{"compound": "CoO(OH)·H2O", "space_group": "P1, No. 1", "system": "no spin", "experimental value": "Co(OH)3 (phase not stated): density 4.46 g/cm³", "method": "r²SCAN+rVV10", "volumetric mass density [g/cc]": 3.79, "cohesive energy per atom [eV per atom]": 4.09}
{"compound": "Ba2Ca3Sb3As", "space_group": "P63/mcm, No. 193", "method": "r²SCAN", "volumetric mass density [g/cc]": 4.41, "cohesive energy per atom [eV per atom]": 3.47, "density of states at the Fermi energy [per eV per atom]": 0.54}
{"compound": "Li4Ca3Si2N6", "space_group": "P-1, No. 2", "method": "PBEsol", "volumetric mass density [g/cc]": 2.91}
{"compound": "GdHfIr2", "space_group": "Fm-3m, No. 225", "method": "r²SCAN", "volumetric mass density [g/cc]": 15.86, "decomposition energy ΔE_d (compound minus competing phases) [meV per atom]": 145, "cohesive energy per atom [eV per atom]": 6.93, "density of states at the Fermi energy [per eV per atom]": 0.67}